DFT results

r²SCAN with half a core hole predicts that an O atom (neighbours Ga at 1.83 Å (which has 4 O), Ga at 1.87 Å (4 O), In at 2.36 Å (6 O)) in InGaZnO4 (amorphous, low density, 4.75 g/cm³) (defect-free, quenched sample 8, rearranged to a lower-energy structure, broadened by 1 eV, energy axis aligned to the experimental ZnO peak) (remark: not checked against measurements; a learned potential made the glass) has an O K-edge XAS peak cross-section (1st of 3 peaks) of 1.05 Mb, a peak absorption cross section at the oxygen K edge (2nd peak out of 3) of 0.76 Mb and a peak absorption cross section σ_peak at the oxygen K edge (3rd peak out of 3) of 0.54 Mb.